Simulation summary

VNb4Si3 [C2/c] by HSE -> near-Fermi-level density of states (DOS, window half-width ≈ 0.4 eV) 0.427 states/eV per atom
(010)-oriented Cd2BaK2Te4 surface [C2/m], 9.2 Å thick film by GGA-PBEsol -> E_vac − E_VBM 3.91 eV
Ca8BiAs3O2 [Amm2] by SevenNet-l3i5+D3(BJ) (machine-learned potential) -> polycrystalline shear modulus in the Voigt-Reuss-Hill approximation 28.35 GPa, VRH Young's modulus 72.71 GPa, maximum zone-centre phonon frequency ω_max of the modelled cell 436.7 cm^-1, ΔE_mix vs. I4/mmm Ca4Bi2O and I4/mmm Ca4As2O 17.97 meV per atom, isotropic Poisson ratio (VRH) 0.282, polycrystalline longitudinal elastic wave velocity v_l 4.826 km/s
monoclinic Ag2CO3 by DFT-LDA -> calculated largest energy gap near the Fermi level 0.416 eV, calculated gap between the highest occupied and lowest unoccupied levels 0.416 eV; vs measured: band gap = 2.5 eV (monoclinic)
MnLiNaIBr3 [P1] by r²SCAN -> avg. distance from Br to its 3 NNs 2.640 Å
YbCu4Al8 [Immm], neutral Cu-on-Al antisite (10-fold site), 26-atom cell, from the pure elements by SCAN+rVV10 (remark: doubtful: it includes the strain energy of another functional's geometry) -> E_form -0.39 eV
GeS2 [I-42d], point defect Ir_{Ge}, 25% Ir-doped by r²SCAN -> length of lattice vector a 5.873 Å, c-axis length 8.472 Å, mean dopant-site bond length (CN = 4) 2.224 Å, relative change in volume per atom 0.496 %
(010)-oriented Zn3MgSSe3 surface [Cm], 10.0 Å thick film by MS1 (remark: doubtful: it includes the strain energy of another functional's geometry) -> γ_surf 0.38 J m⁻²
SnScO2 [R-3m], neutral point defect V_{Sn}, cell size N_atoms = 28 by r2SCAN+SOC -> near-Fermi-level density of states (DOS, window half-width ≈ 0.4 eV) 0.095 states/eV per atom
AlZr3S [Cmcm], point defect Hf_{Zr} (15-fold site), site fraction 1/18 by GGA-PBEsol -> substitution energy E_sub 0.23 eV
(110)-oriented InCuAgY surface [F-43m], 4.8 Å thick film by WC (remark: doubtful: it includes the strain energy of another functional's geometry) -> γ_surf 1.35 J m⁻²
AgYSSe [P21] by vdW-DF2 -> calculated largest energy gap near the Fermi level 1.158 eV, calculated gap between the highest occupied and lowest unoccupied levels 1.158 eV